{"compound": "bilayer with MoTeS on top of PbI2", "method": "r²SCAN+rVV10 with HSE06 band edges", "CBO (MoTeS relative to PbI2) [eV]": -0.476}
{"compound": "bilayer with WSeS on top of Bi2Se3", "method": "r²SCAN+rVV10 with HSE06 band edges", "CBO (WSeS relative to Bi2Se3) [eV]": 1.38}
{"compound": "bilayer with MgCl2 on top of MgPSe3", "method": "r²SCAN+rVV10 with HSE06 band edges", "CBO (MgCl2 relative to MgPSe3) [eV]": 1.76}
{"compound": "bilayer with AlOCl on top of BiITe", "method": "r²SCAN+rVV10 with HSE06 band edges", "CBO (AlOCl relative to BiITe) [eV]": 3.21}
{"compound": "AlOCl on GaSe", "method": "r²SCAN+rVV10 with HSE06 band edges", "CBO (AlOCl relative to GaSe) [eV]": 1.95}
{"compound": "HfSSe on MoSe2", "method": "r²SCAN+rVV10 with HSE06 band edges", "CBO (HfSSe relative to MoSe2) [eV]": -0.939}
{"compound": "CF on WTe2", "method": "r²SCAN+rVV10 with HSE06 band edges", "CBO (CF relative to WTe2) [eV]": -0.429}
{"compound": "bilayer with WTe2 on top of GaGeTe", "method": "r²SCAN+rVV10 with HSE06 band edges", "CBO (WTe2 relative to GaGeTe) [eV]": 0.158}
{"compound": "bilayer with CdI2 on top of Cu2WS4", "method": "r²SCAN+rVV10 with HSE06 band edges", "CBO (CdI2 relative to Cu2WS4) [eV]": 0.325}
{"compound": "bilayer with YOBr on top of MoTe2", "method": "r²SCAN+rVV10 with HSE06 band edges", "CBO (YOBr relative to MoTe2) [eV]": 1.54}
{"compound": "bilayer with InOCl on top of WS2", "method": "r²SCAN+rVV10 with HSE06 band edges", "CBO (InOCl relative to WS2) [eV]": -0.631}
{"compound": "PtSe2 on WS2", "method": "r²SCAN+rVV10 with HSE06 band edges", "CBO (PtSe2 relative to WS2) [eV]": -0.310}
{"compound": "bilayer with ZrSe2 on top of SiH", "method": "r²SCAN+rVV10 with HSE06 band edges", "CBO (ZrSe2 relative to SiH) [eV]": -2.29}
{"compound": "Mo0.5W0.5Te2 on PtSe2", "method": "r²SCAN+rVV10 with HSE06 band edges", "CBO (Mo0.5W0.5Te2 relative to PtSe2) [eV]": 0.327}
{"compound": "bilayer with WTeSe on top of HfSe2", "method": "r²SCAN+rVV10 with HSE06 band edges", "CBO (WTeSe relative to HfSe2) [eV]": 0.815}
{"compound": "bilayer with antimonene on top of BiClTe", "method": "r²SCAN+rVV10 with HSE06 band edges", "CBO (antimonene relative to BiClTe) [eV]": 0.999}